DFT results

crystal, space group, system, functional, remark, result, measured
Au6Cu3Ga2, P-1, "(100) surface, 4.6 Å film", DFT (LDA), doubtful, electronic density of states near the Fermi level (within about 0.2 eV) 0.302 states/eV per atom, -
tetragonal PtRhRu2 (110) surface, P4mm, 5.7 Å film, BEEF-vdW, -, electronic density of states near the Fermi level (within about 0.2 eV) 1.494 states/eV per atom, -
Ba2MgAu6Al, R-3m, -, DFT-r2SCAN, -, electronic density of states near the Fermi level (within about 0.2 eV) 0.415 states/eV per atom, -
triclinic Mo2W2Ta3 (001) surface, P-1, 11.9 Å film, TM, -, electronic density of states near the Fermi level (within about 0.2 eV) 0.743 states/eV per atom, -
HfBiTe, R-3m, "sheet, 2 layers", optB88-vdW, -, electronic density of states near the Fermi level (within about 0.2 eV) 0.469 states/eV per atom, -
hexagonal AlNiPdHf (11-20) surface, P-6m2, 10.4 Å film, DFT-r2SCAN, -, electronic density of states near the Fermi level (within about 0.2 eV) 0.575 states/eV per atom, -
tetragonal NiV, P4/nmm, -, DFT (LDA), -, electronic density of states near the Fermi level (within about 0.2 eV) 0.913 states/eV per atom; average Fermi velocity 2.721 10⁵ m/s, -
NbPtCu, -, "(11-20) film, about 9 Å thick", v2-sregTM, -, electronic density of states near the Fermi level (within about 0.2 eV) 0.899 states/eV per atom, -
orthorhombic VTi2Si3, Amm2, -, DFT (LDA), -, electronic density of states near the Fermi level (within about 0.2 eV) 0.671 states/eV per atom, -
orthorhombic Al6Au2Pd, Immm, -, DFT-HSE06, -, electronic density of states near the Fermi level (within about 0.2 eV) 0.280 states/eV per atom, -
CuNiO2, C2/m, "(100) surface, 4.8 Å film", DFT (LDA), -, electronic density of states near the Fermi level (within about 0.2 eV) 1.125 states/eV per atom; largest atomic spin magnetic moment 0.000 μ_B, -
tetragonal V2Ti (110) surface, I4/mmm, 10.7 Å film, HSEsol, -, electronic density of states near the Fermi level (within about 0.2 eV) 0.873 states/eV per atom, -
Hf4VC5, -, "(001) film, about 11 Å thick ({100} on the underlying cubic axes), with Ge for the outermost C", DFT-r2SCAN, -, electronic density of states near the Fermi level (within about 0.2 eV) 0.528 states/eV per atom, -
hexagonal AlB2 (11-20) surface, P6/mmm, 9.0 Å film, LDA (VWN), -, electronic density of states near the Fermi level (within about 0.2 eV) 0.206 states/eV per atom, -
orthorhombic Al2Ti (010) surface, Pmmn, 7.5 Å film, SG4, -, electronic density of states near the Fermi level (within about 0.2 eV) 0.792 states/eV per atom, -
tetragonal Ni4Sc5Mg (101) surface, P4/mmm, 12.4 Å film, DFT (LDA), -, electronic density of states near the Fermi level (within about 0.2 eV) 0.847 states/eV per atom, -
orthorhombic Ni3Y2 (110) surface, Cmce, 8.8 Å film, vdW-DF-cx, -, electronic density of states near the Fermi level (within about 0.2 eV) 0.827 states/eV per atom, -
tetragonal Pt2Nb (110) surface, I4/mmm, 4.8 Å film, HISS, -, electronic density of states near the Fermi level (within about 0.2 eV) 0.512 states/eV per atom, -
Heusler SnPd2Er, -, -, OFR2, -, electronic density of states near the Fermi level (within about 0.2 eV) 2.183 states/eV per atom; average Fermi velocity 1.433 10⁵ m/s; spin polarization near the Fermi level -79.56 %; largest atomic spin magnetic moment 2.695 μ_B, "ordered moment = 5.7 μB (L2_1 (Heusler), for Er)"
monoclinic Y4CTe2 (110) surface, C2/m, 10.9 Å film, DFT-PBEsol, -, electronic density of states near the Fermi level (within about 0.2 eV) 0.684 states/eV per atom, -
monoclinic IrK2Cl2Br4 (001) surface, C2/m, 11.7 Å film, WC, -, electronic density of states near the Fermi level (within about 0.2 eV) 0.708 states/eV per atom; spin polarization near the Fermi level -66.27 %; largest atomic spin magnetic moment 0.472 μ_B, -
orthorhombic IrV5 (100) surface, Cmmm, 8.5 Å film, DFT-PBEsol, -, electronic density of states near the Fermi level (within about 0.2 eV) 0.974 states/eV per atom, -
orthorhombic Mo6Nb5Ta (001) surface, Immm, 20.3 Å film, DFT-r2SCAN, -, electronic density of states near the Fermi level (within about 0.2 eV) 0.722 states/eV per atom, -
monoclinic FeSc5 (100) surface, C2/m, 10.2 Å film, DFT-HSE06, -, electronic density of states near the Fermi level (within about 0.2 eV) 0.661 states/eV per atom, -
tetragonal Al5V4 (001) surface, I4/mmm, 7.1 Å film, DFT-HSE06, -, electronic density of states near the Fermi level (within about 0.2 eV) 0.393 states/eV per atom, -
cubic InTi3 (111) surface, Pm-3m, 11.9 Å film, DFT-PBEsol, -, electronic density of states near the Fermi level (within about 0.2 eV) 1.576 states/eV per atom, -
Zn4Au2Zr3, -, "slab model of the (001) surface, about 14 Å thick ({10-11} on the underlying hexagonal axes), with Hg for the outermost Zn", DFT-PBEsol, -, electronic density of states near the Fermi level (within about 0.2 eV) 0.592 states/eV per atom, -
tetragonal Zn4PtY5 (101) surface, P4/mmm, 3.5 Å film, DFT-PBEsol, -, electronic density of states near the Fermi level (within about 0.2 eV) 1.587 states/eV per atom, -
BaRhCu2, R3m, -, HSEsol+SOC, -, electronic density of states near the Fermi level (within about 0.2 eV) 0.371 states/eV per atom; average Fermi velocity 6.681 10⁵ m/s, -
Zn2LaMg2, -, "slab model of the (100) surface, about 9 Å thick (on the ordered crystal's own axes), with Sc for the outermost La", DFT-r2SCAN, -, electronic density of states near the Fermi level (within about 0.2 eV) 0.668 states/eV per atom, -
rhombohedral GaPtBa2 (11-20) surface, R3m, 9.0 Å film, DFT-HSE06, -, electronic density of states near the Fermi level (within about 0.2 eV) 0.632 states/eV per atom, -
hexagonal GaV4GeC2 (11-20) surface, P-6m2, 5.9 Å film, HSE12, -, electronic density of states near the Fermi level (within about 0.2 eV) 0.383 states/eV per atom, -